{"compound": "orthorhombic KCuAl₂Te₄", "space_group": "Ama2", "method": "r2SCAN+rVV10", "CBM effective mass [m_e]": 0.77}